Computed values

| crystal | symmetry | theory | remark | result | measured |
|---|---|---|---|---|---|
| hexagonal close-packed Mg | - | optB88-vdW | the same as without the splitting, since it has no polar mode | maximum Gamma-point phonon wavenumber with the LO-TO correction 237 cm-1 | - |
| CsCl-type CsBr | Pm-3m | hybrid DFT (HSE06) | - | maximum Gamma-point phonon wavenumber with the LO-TO correction 104 cm-1; Γ-point LO phonon wavenumber 104 cm-1 | zone-centre LO phonon 113 cm⁻¹ (CsCl type) |
| YVO4 | I41/amd | r2SCAN, harmonic | - | maximum Gamma-point phonon wavenumber with the LO-TO correction 968 cm-1 | - |
| monoclinic GaTe | C2/m | DFT (r2SCAN) | - | maximum Gamma-point phonon wavenumber with the LO-TO correction 283 cm-1 | - |